Computed values

EuSrO2 (space group P4/mmm), (110) surface, 7.7 Å film
functional: r²SCAN
remark: doubtful
WF: 2.14 eV

AlGaTe2, point defect Pb_{Ga} in a sheet, 20% Pb substitution
functional: r2SCAN+rVV10
remark: doubtful
IP: 4.58 eV

SnPtSe4 (space group P2/c)
functional: rev-vdW-DF2
cell parameter a: 5.782 Å
unit-cell parameter b: 7.641 Å
unit cell dimension c: 6.555 Å
volumetric mass density: 7.257 g/cm3
average nearest-neighbor distance: 2.570 Å
β (conventional cell): 95.70 deg

tetragonal magnesium oxide (space group P42/mnm), point defect V_{Mg}^{×}, magnesium-rich, 32 atoms/cell
functional: MACE-MPA-0 (machine-learned potential)
defect formation energy: 7.42 eV

orthorhombic bismuth(III) selenide(010) surface (space group Pnma), 8.2 Å slab
functional: GGA-PBEsol
E_vac − E_CBM: 4.27 eV

Sn2GeSi5 (space group Amm2)
functional: LDA
longitudinal sound velocity vl (polycrystalline): 5.960 km s⁻¹
isotropic aggregate VS: 3.535 km s⁻¹
Debye temperature from elastic wave velocities: 411.1 K

hexagonal TlGaSeTe (space group P63mc), nanosheet, 2L
functional: PBE+D3(BJ)
calculated band-gap energy: 0.00 eV

permingeatite (Cu3SbSe4), point defect Sb_{Cu}^{×} (site 1 of 2), 32-atom host supercell
functional: r²SCAN
avg. 1NN radial relaxation around the defect (+ outward, − inward): 0.353 Å
maximum atomic displacement in the host lattice: 0.382 Å

AlBAs2 (space group R3m), (11-20) surface, 5.6 Å film
functional: GGA-PBE
specific surface energy: 0.66 J/m²

Si3GeP4Br4 (space group C2)
functional: GGA-PBE
remark: doubtful: it includes the strain energy of another functional's geometry
formation energy referenced to the Ima2 phases of SiPBr and GePBr: -10.82 meV per atom

hexagonal tantalum digermanide(0001) surface (space group P6222), 11.2 Å slab
functional: GGA-PBEsol
average nearest-neighbor distance: 2.599 Å
separation of the film's two opposite outermost atomic planes: 9.383 Å
closest atom–atom distance: 2.547 Å

orthorhombic CaBaHf2O6 (space group Amm2)
functional: r²SCAN
formation energy from the elements: -3.69 eV/atom

Nb5VAs2 (space group P-4m2)
functional: GGA-PBEsol
formation energy from the elements: -0.40 eV/atom

tetragonal PtCdPb (space group P4/nmm)
functional: PW91
calculated band-gap energy: 0.00 eV

InAl2Sb3 (space group P3m1), (11-20) surface, 9.0 Å film
functional: GGA-PBE
average nearest-neighbor distance: 2.714 Å
separation of the film's two opposite outermost atomic planes: 7.747 Å
closest atom–atom distance: 2.674 Å

MgZn5O6 (space group P31m)
functional: PBEsol+D3
harmonic mean of the directional hole effective masses: 0.612 m_e